Relaxed structures from a DFT study of the etch step *SnF2 + *O + HF(g) + HF(g) → *SnF2-F + *O-H + HF(g) (HF splitting its H-F bond over SnF2 and O, with a second HF as the proton's relay) on fluorinated rutile SnO2(110), with 4.7 terminal F and 4.7 bridging F per nm²

They can include metastable forms, forms that only their symmetry keeps from distorting, and reference structures, such as a clean host or a free molecule. Many lattices were held, and may come from another functional. Learned potentials proposed many of the starting structures, and made any amorphous part.

A slab (26 F, 2 H, 84 O and 48 Sn atoms), relaxed in r2SCAN+rVV10 with the first 78 atoms held:
160
Lattice="11.7086 0 0 4.0184 10.9974 0 0 0 30" pbc="T T F"
F 2.622 1.834 6.001
F 5.241 3.667 6.001
F 7.865 5.499 6.001
F 10.487 7.33 6.001
F 13.108 9.16 6
F 4.019 10.996 6
F 7.162 0.92 6.77
F 9.783 2.751 6.77
F 12.404 4.586 6.769
F 3.317 6.419 6.77
F 5.939 8.251 6.77
F 8.559 10.085 6.769
Sn 11.705 0.003 7.896
Sn 2.618 1.837 7.897
Sn 5.239 3.67 7.898
Sn 7.86 5.502 7.898
Sn 10.481 7.336 7.897
Sn 13.102 9.168 7.897
O 9.626 0.187 8.003
O 4.697 1.655 8.011
O 12.247 2.02 8.004
O 7.318 3.487 8.01
O 3.159 3.853 8.006
O 9.939 5.321 8.011
O 5.781 5.686 8.006
O 12.56 7.154 8.012
O 8.402 7.519 8.005
O 3.473 8.987 8.01
O 11.023 9.352 8.005
O 6.094 10.82 8.011
Sn 5.851 0.004 8.1
Sn 8.472 1.837 8.101
Sn 11.093 3.67 8.098
Sn 13.714 5.503 8.1
Sn 4.627 7.336 8.1
Sn 7.248 9.169 8.099
O 7.161 0.921 9.353
O 9.782 2.755 9.352
O 12.402 4.587 9.352
O 3.316 6.42 9.352
O 5.937 8.254 9.352
O 8.558 10.087 9.352
O 11.704 0.006 9.982
O 2.617 1.838 9.983
O 5.239 3.671 9.983
O 7.86 5.503 9.983
O 10.481 7.336 9.983
O 13.102 9.17 9.983
Sn 1.308 0.92 11.277
Sn 3.929 2.753 11.277
Sn 6.55 4.586 11.278
Sn 9.171 6.419 11.278
Sn 11.792 8.252 11.277
Sn 14.413 10.085 11.277
O 9.217 0.772 11.363
Sn 7.162 0.921 11.416
O 5.106 1.071 11.364
O 11.839 2.604 11.364
Sn 9.783 2.753 11.415
O 7.727 2.903 11.363
O 2.751 4.437 11.364
Sn 12.404 4.586 11.414
O 10.348 4.736 11.364
O 5.373 6.27 11.362
Sn 3.317 6.42 11.415
O 12.969 6.569 11.362
O 7.994 8.103 11.363
Sn 5.938 8.252 11.415
O 3.882 8.402 11.363
O 10.614 9.936 11.362
Sn 8.559 10.085 11.415
O 6.503 10.235 11.362
O 11.706 0.004 12.594
O 2.618 1.837 12.595
O 5.239 3.671 12.595
O 7.86 5.504 12.595
O 10.482 7.336 12.595
O 13.102 9.169 12.594
O 7.167 0.921 13.455
O 9.788 2.75 13.457
O 12.408 4.582 13.457
O 3.322 6.416 13.457
O 5.943 8.25 13.459
O 8.555 10.079 13.458
Sn 0.003 0.005 14.621
Sn 2.62 1.837 14.636
Sn 5.241 3.669 14.636
Sn 7.86 5.499 14.624
O 9.651 0.147 14.721
O 4.676 1.687 14.683
O 12.274 1.99 14.687
O 7.295 3.514 14.674
O 3.186 3.818 14.696
O 9.919 5.36 14.704
O 5.803 5.652 14.688
O 12.544 7.179 14.66
Sn 10.495 7.342 14.663
O 8.432 7.483 14.725
O 3.444 9.021 14.706
Sn 13.093 9.158 14.661
O 11.044 9.324 14.667
O 6.079 10.852 14.677
Sn 5.85 0.003 14.764
Sn 8.475 1.835 14.776
Sn 11.097 3.675 14.779
Sn 13.717 5.502 14.778
Sn 4.625 7.336 14.779
Sn 7.252 9.168 14.789
O 7.15 0.921 16.069
O 9.771 2.775 16.069
O 12.408 4.592 16.08
O 3.313 6.419 16.079
O 5.924 8.267 16.07
O 8.569 10.1 16.085
O 0.04 0.019 16.675
O 2.636 1.823 16.708
O 5.253 3.653 16.708
O 7.843 5.457 16.681
O 10.543 7.363 16.743
O 13.056 9.121 16.741
Sn 9.153 6.417 17.872
Sn 14.427 10.102 17.858
O 9.243 0.771 17.977
Sn 1.319 0.927 17.976
O 11.866 2.57 18.039
Sn 3.937 2.748 17.96
O 2.78 4.401 18.05
Sn 6.542 4.58 17.979
O 10.326 4.766 18.043
O 5.399 6.234 18.04
O 7.986 8.076 17.982
O 3.861 8.435 18.036
Sn 7.182 0.907 18.144
O 5.109 1.094 18.106
O 7.688 2.921 18.11
O 12.956 6.592 18.103
O 10.657 9.893 18.138
O 6.488 10.277 18.082
Sn 9.786 2.765 18.156
Sn 12.407 4.58 18.172
Sn 3.326 6.417 18.17
Sn 11.808 8.229 18.188
Sn 5.929 8.258 18.16
Sn 8.564 10.066 18.175
F 11.687 0.015 19.257
F 2.629 1.85 19.308
F 5.228 3.668 19.314
F 7.86 5.514 19.266
F 10.242 7.33 19.288
F 13.192 9.418 19.285
F 7.238 0.826 20.101
F 9.783 2.701 20.061
F 12.405 4.536 20.075
F 3.368 6.409 20.074
F 5.958 8.241 20.065
F 8.603 10.058 20.085
F 12.147 7.774 20.543
H 11.883 8.566 21.045
H 11.298 10.618 21.037
F 11.389 9.841 21.599

A slab (26 F, 2 H, 84 O and 48 Sn atoms), relaxed in r2SCAN+rVV10 with the first 78 atoms held:
160
Lattice="11.7086 0 0 4.0184 10.9974 0 0 0 30" pbc="T T F"
F 2.622 1.834 6.001
F 5.241 3.667 6.001
F 7.865 5.499 6.001
F 10.487 7.33 6.001
F 13.108 9.16 6
F 4.019 10.996 6
F 7.162 0.92 6.77
F 9.783 2.751 6.77
F 12.404 4.586 6.769
F 3.317 6.419 6.77
F 5.939 8.251 6.77
F 8.559 10.085 6.769
Sn 11.705 0.003 7.896
Sn 2.618 1.837 7.897
Sn 5.239 3.67 7.898
Sn 7.86 5.502 7.898
Sn 10.481 7.336 7.897
Sn 13.102 9.168 7.897
O 9.626 0.187 8.003
O 4.697 1.655 8.011
O 12.247 2.02 8.004
O 7.318 3.487 8.01
O 3.159 3.853 8.006
O 9.939 5.321 8.011
O 5.781 5.686 8.006
O 12.56 7.154 8.012
O 8.402 7.519 8.005
O 3.473 8.987 8.01
O 11.023 9.352 8.005
O 6.094 10.82 8.011
Sn 5.851 0.004 8.1
Sn 8.472 1.837 8.101
Sn 11.093 3.67 8.098
Sn 13.714 5.503 8.1
Sn 4.627 7.336 8.1
Sn 7.248 9.169 8.099
O 7.161 0.921 9.353
O 9.782 2.755 9.352
O 12.402 4.587 9.352
O 3.316 6.42 9.352
O 5.937 8.254 9.352
O 8.558 10.087 9.352
O 11.704 0.006 9.982
O 2.617 1.838 9.983
O 5.239 3.671 9.983
O 7.86 5.503 9.983
O 10.481 7.336 9.983
O 13.102 9.17 9.983
Sn 1.308 0.92 11.277
Sn 3.929 2.753 11.277
Sn 6.55 4.586 11.278
Sn 9.171 6.419 11.278
Sn 11.792 8.252 11.277
Sn 14.413 10.085 11.277
O 9.217 0.772 11.363
Sn 7.162 0.921 11.416
O 5.106 1.071 11.364
O 11.839 2.604 11.364
Sn 9.783 2.753 11.415
O 7.727 2.903 11.363
O 2.751 4.437 11.364
Sn 12.404 4.586 11.414
O 10.348 4.736 11.364
O 5.373 6.27 11.362
Sn 3.317 6.42 11.415
O 12.969 6.569 11.362
O 7.994 8.103 11.363
Sn 5.938 8.252 11.415
O 3.882 8.402 11.363
O 10.614 9.936 11.362
Sn 8.559 10.085 11.415
O 6.503 10.235 11.362
O 11.706 0.004 12.594
O 2.618 1.837 12.595
O 5.239 3.671 12.595
O 7.86 5.504 12.595
O 10.482 7.336 12.595
O 13.102 9.169 12.594
O 12.401 4.597 13.447
O 3.309 6.427 13.448
O 7.162 0.939 13.462
O 9.772 2.758 13.453
O 5.939 8.265 13.453
O 8.543 10.092 13.462
Sn 11.704 0.005 14.622
Sn 2.611 1.845 14.631
Sn 5.236 3.681 14.632
Sn 7.862 5.506 14.622
O 11.035 9.337 14.64
O 9.639 0.15 14.718
O 4.671 1.693 14.698
O 12.265 1.987 14.657
O 7.293 3.517 14.695
O 3.183 3.821 14.669
O 9.922 5.378 14.726
O 5.807 5.659 14.658
O 12.539 7.186 14.689
Sn 10.494 7.358 14.681
O 8.434 7.495 14.718
O 3.427 9.023 14.726
Sn 13.079 9.166 14.681
O 6.077 10.855 14.695
Sn 5.844 0.016 14.752
Sn 8.472 1.839 14.791
Sn 11.093 3.677 14.754
Sn 13.715 5.504 14.775
Sn 4.623 7.341 14.755
Sn 7.248 9.171 14.791
O 12.421 4.546 16.046
O 3.351 6.39 16.046
O 7.155 0.875 16.092
O 9.78 2.785 16.053
O 5.912 8.267 16.053
O 8.606 10.077 16.093
O 11.699 0.06 16.67
O 2.609 1.846 16.696
O 5.237 3.683 16.696
O 7.813 5.531 16.67
O 10.521 7.476 16.79
O 12.96 9.182 16.789
Sn 3.928 2.757 17.943
Sn 9.122 6.474 17.869
O 12.989 6.543 17.861
Sn 14.382 10.152 17.868
O 9.22 0.846 17.975
Sn 1.278 0.968 17.961
O 5.092 1.094 18.01
O 11.842 2.603 18.048
O 7.692 3.011 18.005
O 2.784 4.395 18.047
Sn 6.519 4.633 17.962
O 10.324 4.825 17.985
O 5.376 6.269 18.048
O 7.926 8.129 17.977
O 3.809 8.457 17.984
O 6.417 10.307 18.006
Sn 9.772 2.836 18.141
Sn 12.408 4.591 18.132
Sn 3.314 6.419 18.132
Sn 5.867 8.293 18.141
Sn 7.172 1.031 18.154
Sn 8.455 10.116 18.155
Sn 11.868 8.147 18.287
O 10.645 9.897 18.543
F 11.676 0.049 19.253
F 2.632 1.835 19.288
F 5.239 3.658 19.288
F 7.831 5.548 19.254
F 10.094 7.36 19.334
F 13.217 9.544 19.333
H 10.644 9.9 19.592
F 9.729 2.822 20.044
F 12.394 4.596 20.034
F 3.319 6.441 20.033
F 5.898 8.334 20.044
F 7.098 1.089 20.056
F 8.431 10.21 20.057
F 12.244 7.611 20.166
H 11.499 8.683 20.936
F 10.944 9.476 21.007

A slab (26 F, 2 H, 84 O and 48 Sn atoms), relaxed in r2SCAN+rVV10 with the first 78 atoms held:
160
Lattice="11.7086 0 0 4.0184 10.9974 0 0 0 30" pbc="T T F"
F 2.622 1.834 6.001
F 5.241 3.667 6.001
F 7.865 5.499 6.001
F 10.487 7.33 6.001
F 13.108 9.16 6
F 4.019 10.996 6
F 7.162 0.92 6.77
F 9.783 2.751 6.77
F 12.404 4.586 6.769
F 3.317 6.419 6.77
F 5.939 8.251 6.77
F 8.559 10.085 6.769
Sn 11.705 0.003 7.896
Sn 2.618 1.837 7.897
Sn 5.239 3.67 7.898
Sn 7.86 5.502 7.898
Sn 10.481 7.336 7.897
Sn 13.102 9.168 7.897
O 9.626 0.187 8.003
O 4.697 1.655 8.011
O 12.247 2.02 8.004
O 7.318 3.487 8.01
O 3.159 3.853 8.006
O 9.939 5.321 8.011
O 5.781 5.686 8.006
O 12.56 7.154 8.012
O 8.402 7.519 8.005
O 3.473 8.987 8.01
O 11.023 9.352 8.005
O 6.094 10.82 8.011
Sn 5.851 0.004 8.1
Sn 8.472 1.837 8.101
Sn 11.093 3.67 8.098
Sn 13.714 5.503 8.1
Sn 4.627 7.336 8.1
Sn 7.248 9.169 8.099
O 7.161 0.921 9.353
O 9.782 2.755 9.352
O 12.402 4.587 9.352
O 3.316 6.42 9.352
O 5.937 8.254 9.352
O 8.558 10.087 9.352
O 11.704 0.006 9.982
O 2.617 1.838 9.983
O 5.239 3.671 9.983
O 7.86 5.503 9.983
O 10.481 7.336 9.983
O 13.102 9.17 9.983
Sn 1.308 0.92 11.277
Sn 3.929 2.753 11.277
Sn 6.55 4.586 11.278
Sn 9.171 6.419 11.278
Sn 11.792 8.252 11.277
Sn 14.413 10.085 11.277
O 9.217 0.772 11.363
Sn 7.162 0.921 11.416
O 5.106 1.071 11.364
O 11.839 2.604 11.364
Sn 9.783 2.753 11.415
O 7.727 2.903 11.363
O 2.751 4.437 11.364
Sn 12.404 4.586 11.414
O 10.348 4.736 11.364
O 5.373 6.27 11.362
Sn 3.317 6.42 11.415
O 12.969 6.569 11.362
O 7.994 8.103 11.363
Sn 5.938 8.252 11.415
O 3.882 8.402 11.363
O 10.614 9.936 11.362
Sn 8.559 10.085 11.415
O 6.503 10.235 11.362
O 11.706 0.004 12.594
O 2.618 1.837 12.595
O 5.239 3.671 12.595
O 7.86 5.504 12.595
O 10.482 7.336 12.595
O 13.102 9.169 12.594
O 7.165 0.924 13.457
O 9.78 2.754 13.458
O 12.402 4.587 13.453
O 3.321 6.424 13.457
O 5.935 8.252 13.458
O 8.557 10.085 13.454
Sn 11.704 0.006 14.628
Sn 2.622 1.84 14.643
Sn 5.236 3.668 14.646
Sn 7.859 5.505 14.629
Sn 10.486 7.339 14.643
Sn 13.1 9.166 14.645
O 9.647 0.152 14.695
O 4.676 1.686 14.679
O 12.274 1.988 14.69
O 7.294 3.522 14.697
O 3.182 3.823 14.678
O 9.917 5.355 14.698
O 5.802 5.651 14.695
O 12.539 7.184 14.678
O 8.429 7.487 14.691
O 3.449 9.021 14.697
O 11.046 9.322 14.678
O 6.072 10.854 14.697
Sn 5.853 0.005 14.77
Sn 8.472 1.838 14.784
Sn 11.093 3.67 14.771
Sn 13.717 5.504 14.768
Sn 4.627 7.337 14.784
Sn 7.248 9.168 14.772
O 7.156 0.923 16.075
O 9.794 2.747 16.075
O 12.405 4.589 16.063
O 3.311 6.421 16.075
O 5.948 8.245 16.076
O 8.559 10.088 16.065
O 11.704 0.008 16.69
O 2.635 1.853 16.714
O 5.221 3.657 16.718
O 7.857 5.506 16.691
O 10.498 7.352 16.714
O 13.084 9.155 16.717
Sn 1.313 0.913 17.934
Sn 6.553 4.579 17.944
Sn 9.176 6.411 17.932
Sn 14.417 10.078 17.94
Sn 3.922 2.763 18.035
O 7.722 2.936 18.026
O 2.769 4.417 18.038
Sn 11.785 8.262 18.036
O 3.878 8.435 18.024
O 10.633 9.915 18.036
O 9.238 0.731 18.063
O 5.07 1.099 18.071
O 11.873 2.575 18.058
Sn 12.401 4.59 18.14
O 10.337 4.757 18.054
O 5.393 6.23 18.066
O 12.934 6.598 18.067
O 8.027 8.073 18.058
Sn 8.557 10.087 18.143
O 6.493 10.257 18.059
Sn 7.16 0.931 18.162
Sn 9.792 2.742 18.165
Sn 3.314 6.431 18.162
Sn 5.947 8.24 18.167
F 0.005 0 19.274
F 2.603 1.76 19.296
F 5.308 3.65 19.301
F 7.87 5.499 19.276
F 10.467 7.252 19.295
F 13.174 9.15 19.298
F 7.11 0.997 20.065
F 9.804 2.765 20.07
F 12.5 4.566 20.075
F 3.261 6.504 20.064
F 5.96 8.262 20.072
F 8.664 10.049 20.077
F 3.168 3.767 20.827
H 2.323 4.174 20.767
F 11.042 9.245 20.82
H 10.196 9.652 20.765

A slab (26 F, 2 H, 84 O and 48 Sn atoms), relaxed in r2SCAN+rVV10 with the first 78 atoms held:
160
Lattice="11.7086 0 0 4.0184 10.9974 0 0 0 30" pbc="T T F"
F 2.622 1.834 6.001
F 5.241 3.667 6.001
F 7.865 5.499 6.001
F 10.487 7.33 6.001
F 13.108 9.16 6
F 4.019 10.996 6
F 7.162 0.92 6.77
F 9.783 2.751 6.77
F 12.404 4.586 6.769
F 3.317 6.419 6.77
F 5.939 8.251 6.77
F 8.559 10.085 6.769
Sn 11.705 0.003 7.896
Sn 2.618 1.837 7.897
Sn 5.239 3.67 7.898
Sn 7.86 5.502 7.898
Sn 10.481 7.336 7.897
Sn 13.102 9.168 7.897
O 9.626 0.187 8.003
O 4.697 1.655 8.011
O 12.247 2.02 8.004
O 7.318 3.487 8.01
O 3.159 3.853 8.006
O 9.939 5.321 8.011
O 5.781 5.686 8.006
O 12.56 7.154 8.012
O 8.402 7.519 8.005
O 3.473 8.987 8.01
O 11.023 9.352 8.005
O 6.094 10.82 8.011
Sn 5.851 0.004 8.1
Sn 8.472 1.837 8.101
Sn 11.093 3.67 8.098
Sn 13.714 5.503 8.1
Sn 4.627 7.336 8.1
Sn 7.248 9.169 8.099
O 7.161 0.921 9.353
O 9.782 2.755 9.352
O 12.402 4.587 9.352
O 3.316 6.42 9.352
O 5.937 8.254 9.352
O 8.558 10.087 9.352
O 11.704 0.006 9.982
O 2.617 1.838 9.983
O 5.239 3.671 9.983
O 7.86 5.503 9.983
O 10.481 7.336 9.983
O 13.102 9.17 9.983
Sn 1.308 0.92 11.277
Sn 3.929 2.753 11.277
Sn 6.55 4.586 11.278
Sn 9.171 6.419 11.278
Sn 11.792 8.252 11.277
Sn 14.413 10.085 11.277
O 9.217 0.772 11.363
Sn 7.162 0.921 11.416
O 5.106 1.071 11.364
O 11.839 2.604 11.364
Sn 9.783 2.753 11.415
O 7.727 2.903 11.363
O 2.751 4.437 11.364
Sn 12.404 4.586 11.414
O 10.348 4.736 11.364
O 5.373 6.27 11.362
Sn 3.317 6.42 11.415
O 12.969 6.569 11.362
O 7.994 8.103 11.363
Sn 5.938 8.252 11.415
O 3.882 8.402 11.363
O 10.614 9.936 11.362
Sn 8.559 10.085 11.415
O 6.503 10.235 11.362
O 11.706 0.004 12.594
O 2.618 1.837 12.595
O 5.239 3.671 12.595
O 7.86 5.504 12.595
O 10.482 7.336 12.595
O 13.102 9.169 12.594
O 7.164 0.927 13.456
O 9.78 2.753 13.456
O 12.405 4.584 13.452
O 3.324 6.421 13.455
O 5.936 8.25 13.457
O 8.556 10.088 13.453
Sn 11.705 0.004 14.63
Sn 2.617 1.836 14.633
Sn 5.241 3.671 14.633
Sn 7.862 5.504 14.627
O 9.647 0.149 14.71
O 4.674 1.688 14.689
O 12.27 1.987 14.681
O 7.298 3.521 14.685
O 3.184 3.818 14.688
O 9.92 5.359 14.706
O 5.805 5.654 14.684
O 12.543 7.181 14.67
Sn 10.493 7.343 14.662
O 8.432 7.487 14.706
O 3.445 9.019 14.711
Sn 13.094 9.162 14.666
O 11.044 9.325 14.67
O 6.071 10.851 14.682
Sn 5.853 0.006 14.767
Sn 8.473 1.837 14.782
Sn 11.093 3.67 14.767
Sn 13.718 5.503 14.765
Sn 4.628 7.337 14.782
Sn 7.248 9.168 14.769
O 7.156 0.924 16.072
O 9.793 2.75 16.072
O 12.41 4.58 16.058
O 3.318 6.413 16.07
O 5.937 8.263 16.074
O 8.554 10.093 16.06
O 0.014 0.016 16.697
O 2.612 1.831 16.701
O 5.241 3.671 16.699
O 7.849 5.495 16.685
O 10.529 7.369 16.742
O 13.06 9.14 16.749
Sn 3.928 2.752 17.945
Sn 9.17 6.418 17.899
Sn 14.415 10.086 17.916
O 9.24 0.75 18.048
Sn 1.312 0.923 17.973
O 5.074 1.095 18.04
O 7.707 2.942 18.035
O 2.765 4.397 18.037
Sn 6.549 4.585 17.963
O 10.336 4.761 18.032
O 5.403 6.237 18.035
O 12.954 6.596 18.042
O 8.012 8.082 18.034
O 3.869 8.429 18.049
O 10.635 9.91 18.046
O 11.872 2.58 18.083
Sn 12.404 4.588 18.13
Sn 8.56 10.083 18.134
O 6.491 10.273 18.087
Sn 7.164 0.924 18.156
Sn 9.783 2.756 18.161
Sn 3.322 6.418 18.154
Sn 5.94 8.25 18.165
Sn 11.794 8.252 18.17
F 11.703 0.004 19.281
F 2.627 1.844 19.303
F 5.232 3.665 19.291
F 7.871 5.509 19.27
F 10.368 7.258 19.311
F 13.2 9.238 19.323
F 7.088 1.03 20.058
F 9.792 2.78 20.067
F 12.44 4.657 20.068
F 3.393 6.31 20.056
F 5.963 8.249 20.07
F 8.636 10.094 20.072
H 12.612 6.22 20.694
F 12.518 7.157 20.726
F 11.011 9.31 20.736
H 10.164 9.721 20.701

A slab (26 F, 2 H, 84 O and 48 Sn atoms), relaxed in r2SCAN+rVV10 with the first 78 atoms held:
160
Lattice="11.7086 0 0 4.0184 10.9974 0 0 0 30" pbc="T T F"
F 2.622 1.834 6.001
F 5.241 3.667 6.001
F 7.865 5.499 6.001
F 10.487 7.33 6.001
F 13.108 9.16 6
F 4.019 10.996 6
F 7.162 0.92 6.77
F 9.783 2.751 6.77
F 12.404 4.586 6.769
F 3.317 6.419 6.77
F 5.939 8.251 6.77
F 8.559 10.085 6.769
Sn 11.705 0.003 7.896
Sn 2.618 1.837 7.897
Sn 5.239 3.67 7.898
Sn 7.86 5.502 7.898
Sn 10.481 7.336 7.897
Sn 13.102 9.168 7.897
O 9.626 0.187 8.003
O 4.697 1.655 8.011
O 12.247 2.02 8.004
O 7.318 3.487 8.01
O 3.159 3.853 8.006
O 9.939 5.321 8.011
O 5.781 5.686 8.006
O 12.56 7.154 8.012
O 8.402 7.519 8.005
O 3.473 8.987 8.01
O 11.023 9.352 8.005
O 6.094 10.82 8.011
Sn 5.851 0.004 8.1
Sn 8.472 1.837 8.101
Sn 11.093 3.67 8.098
Sn 13.714 5.503 8.1
Sn 4.627 7.336 8.1
Sn 7.248 9.169 8.099
O 7.161 0.921 9.353
O 9.782 2.755 9.352
O 12.402 4.587 9.352
O 3.316 6.42 9.352
O 5.937 8.254 9.352
O 8.558 10.087 9.352
O 11.704 0.006 9.982
O 2.617 1.838 9.983
O 5.239 3.671 9.983
O 7.86 5.503 9.983
O 10.481 7.336 9.983
O 13.102 9.17 9.983
Sn 1.308 0.92 11.277
Sn 3.929 2.753 11.277
Sn 6.55 4.586 11.278
Sn 9.171 6.419 11.278
Sn 11.792 8.252 11.277
Sn 14.413 10.085 11.277
O 9.217 0.772 11.363
Sn 7.162 0.921 11.416
O 5.106 1.071 11.364
O 11.839 2.604 11.364
Sn 9.783 2.753 11.415
O 7.727 2.903 11.363
O 2.751 4.437 11.364
Sn 12.404 4.586 11.414
O 10.348 4.736 11.364
O 5.373 6.27 11.362
Sn 3.317 6.42 11.415
O 12.969 6.569 11.362
O 7.994 8.103 11.363
Sn 5.938 8.252 11.415
O 3.882 8.402 11.363
O 10.614 9.936 11.362
Sn 8.559 10.085 11.415
O 6.503 10.235 11.362
O 11.706 0.004 12.594
O 2.618 1.837 12.595
O 5.239 3.671 12.595
O 7.86 5.504 12.595
O 10.482 7.336 12.595
O 13.102 9.169 12.594
O 7.159 0.928 13.459
O 9.777 2.758 13.457
O 12.399 4.589 13.453
O 3.321 6.428 13.457
O 5.935 8.257 13.459
O 8.555 10.091 13.458
Sn 11.707 0.011 14.623
Sn 2.618 1.839 14.636
Sn 5.239 3.671 14.637
Sn 7.854 5.505 14.621
O 9.648 0.148 14.705
O 4.673 1.69 14.697
O 12.273 1.995 14.672
O 7.294 3.519 14.688
O 3.184 3.821 14.681
O 9.916 5.362 14.723
O 5.797 5.653 14.675
O 12.543 7.181 14.667
Sn 10.493 7.348 14.66
O 8.434 7.486 14.707
O 3.445 9.024 14.726
Sn 13.091 9.163 14.663
O 11.043 9.328 14.658
O 6.074 10.855 14.688
Sn 5.851 0.007 14.779
Sn 8.47 1.834 14.781
Sn 11.091 3.675 14.773
Sn 13.718 5.505 14.76
Sn 4.626 7.339 14.787
Sn 7.253 9.171 14.778
O 7.16 0.916 16.081
O 9.797 2.736 16.068
O 12.419 4.588 16.064
O 3.308 6.407 16.08
O 5.955 8.239 16.068
O 8.566 10.089 16.079
O 11.727 0.054 16.678
O 2.61 1.857 16.708
O 5.223 3.686 16.709
O 7.817 5.49 16.673
O 10.533 7.39 16.74
O 13.041 9.143 16.743
Sn 9.161 6.406 17.85
Sn 14.435 10.092 17.865
O 9.244 0.746 18.039
Sn 1.318 0.929 17.977
Sn 3.924 2.762 17.963
O 7.703 2.941 18.04
Sn 6.541 4.582 17.976
O 10.327 4.74 17.971
O 8.018 8.073 18.033
O 3.894 8.432 17.975
O 6.48 10.273 18.04
O 5.082 1.109 18.053
O 11.882 2.589 18.105
O 2.752 4.416 18.103
Sn 12.388 4.603 18.137
O 5.39 6.23 18.079
O 12.929 6.614 18.133
O 10.633 9.914 18.112
Sn 7.163 0.929 18.173
Sn 9.784 2.746 18.155
Sn 3.314 6.443 18.168
Sn 5.95 8.249 18.157
Sn 11.781 8.277 18.194
Sn 8.553 10.089 18.171
F 2.633 1.843 19.314
F 5.228 3.664 19.311
F 7.881 5.499 19.254
F 10.387 7.089 19.283
F 13.35 9.185 19.286
F 4.017 10.996 19.262
F 7.175 0.979 20.077
F 9.795 2.81 20.061
F 12.334 4.678 20.094
F 3.272 6.459 20.077
F 5.927 8.265 20.062
F 8.513 10.104 20.075
F 11.47 8.698 20.545
H 12.263 5.859 21.042
H 11.711 7.894 21.046
F 12.154 6.626 21.618

A slab (26 F, 2 H, 84 O and 48 Sn atoms), relaxed in r2SCAN+rVV10 with the first 78 atoms held:
160
Lattice="11.7086 0 0 4.0184 10.9974 0 0 0 30" pbc="T T F"
F 2.622 1.834 6.001
F 5.241 3.667 6.001
F 7.865 5.499 6.001
F 10.487 7.33 6.001
F 13.108 9.16 6
F 4.019 10.996 6
F 7.162 0.92 6.77
F 9.783 2.751 6.77
F 12.404 4.586 6.769
F 3.317 6.419 6.77
F 5.939 8.251 6.77
F 8.559 10.085 6.769
Sn 11.705 0.003 7.896
Sn 2.618 1.837 7.897
Sn 5.239 3.67 7.898
Sn 7.86 5.502 7.898
Sn 10.481 7.336 7.897
Sn 13.102 9.168 7.897
O 9.626 0.187 8.003
O 4.697 1.655 8.011
O 12.247 2.02 8.004
O 7.318 3.487 8.01
O 3.159 3.853 8.006
O 9.939 5.321 8.011
O 5.781 5.686 8.006
O 12.56 7.154 8.012
O 8.402 7.519 8.005
O 3.473 8.987 8.01
O 11.023 9.352 8.005
O 6.094 10.82 8.011
Sn 5.851 0.004 8.1
Sn 8.472 1.837 8.101
Sn 11.093 3.67 8.098
Sn 13.714 5.503 8.1
Sn 4.627 7.336 8.1
Sn 7.248 9.169 8.099
O 7.161 0.921 9.353
O 9.782 2.755 9.352
O 12.402 4.587 9.352
O 3.316 6.42 9.352
O 5.937 8.254 9.352
O 8.558 10.087 9.352
O 11.704 0.006 9.982
O 2.617 1.838 9.983
O 5.239 3.671 9.983
O 7.86 5.503 9.983
O 10.481 7.336 9.983
O 13.102 9.17 9.983
Sn 1.308 0.92 11.277
Sn 3.929 2.753 11.277
Sn 6.55 4.586 11.278
Sn 9.171 6.419 11.278
Sn 11.792 8.252 11.277
Sn 14.413 10.085 11.277
O 9.217 0.772 11.363
Sn 7.162 0.921 11.416
O 5.106 1.071 11.364
O 11.839 2.604 11.364
Sn 9.783 2.753 11.415
O 7.727 2.903 11.363
O 2.751 4.437 11.364
Sn 12.404 4.586 11.414
O 10.348 4.736 11.364
O 5.373 6.27 11.362
Sn 3.317 6.42 11.415
O 12.969 6.569 11.362
O 7.994 8.103 11.363
Sn 5.938 8.252 11.415
O 3.882 8.402 11.363
O 10.614 9.936 11.362
Sn 8.559 10.085 11.415
O 6.503 10.235 11.362
O 11.706 0.004 12.594
O 2.618 1.837 12.595
O 5.239 3.671 12.595
O 7.86 5.504 12.595
O 10.482 7.336 12.595
O 13.102 9.169 12.594
O 7.162 0.929 13.459
O 9.782 2.758 13.461
O 12.402 4.588 13.46
O 3.317 6.423 13.461
O 5.932 8.254 13.459
O 8.555 10.091 13.456
Sn 11.704 0.008 14.629
Sn 2.617 1.839 14.634
Sn 5.239 3.673 14.636
Sn 7.859 5.507 14.633
Sn 10.486 7.342 14.649
Sn 13.096 9.167 14.648
O 9.647 0.153 14.695
O 4.674 1.69 14.692
O 12.271 1.99 14.685
O 7.295 3.523 14.693
O 3.184 3.821 14.689
O 9.916 5.359 14.708
O 5.803 5.655 14.686
O 12.539 7.186 14.682
O 8.429 7.489 14.694
O 3.446 9.022 14.708
O 11.043 9.325 14.67
O 6.071 10.853 14.689
Sn 5.853 0.008 14.773
Sn 8.472 1.839 14.785
Sn 11.093 3.674 14.787
Sn 13.714 5.504 14.782
Sn 4.624 7.338 14.789
Sn 7.247 9.17 14.772
O 7.161 0.914 16.085
O 9.785 2.747 16.081
O 12.407 4.59 16.085
O 3.314 6.417 16.085
O 5.952 8.246 16.079
O 8.564 10.083 16.068
O 11.709 0.021 16.692
O 2.616 1.843 16.701
O 5.239 3.677 16.705
O 7.846 5.513 16.698
O 10.499 7.372 16.724
O 13.061 9.168 16.722
Sn 9.174 6.419 17.93
Sn 14.419 10.085 17.923
Sn 1.307 0.927 17.96
O 5.076 1.104 18.046
Sn 3.925 2.763 17.955
Sn 6.549 4.589 17.969
O 10.325 4.761 18.033
O 3.874 8.434 18.022
O 6.482 10.274 18.041
O 9.234 0.739 18.074
O 11.861 2.573 18.062
O 7.703 2.939 18.054
O 2.772 4.413 18.062
O 5.4 6.24 18.067
O 12.943 6.608 18.092
O 8.026 8.089 18.088
Sn 11.786 8.264 18.07
O 10.617 9.911 18.109
Sn 8.549 10.098 18.145
Sn 7.16 0.929 18.179
Sn 9.784 2.753 18.174
Sn 12.4 4.592 18.18
Sn 3.315 6.428 18.18
Sn 5.94 8.254 18.171
F 2.622 1.842 19.296
F 5.236 3.663 19.3
F 7.868 5.507 19.286
F 10.45 7.254 19.303
F 13.215 9.155 19.288
F 4.024 10.993 19.28
F 7.074 0.967 20.085
F 9.768 2.771 20.078
F 12.407 4.556 20.084
F 3.361 6.422 20.083
F 5.938 8.297 20.076
F 8.431 10.204 20.082
F 11.363 9.029 20.895
H 10.82 9.553 21.479
H 9.136 10.413 21.49
F 9.718 10.34 22.233
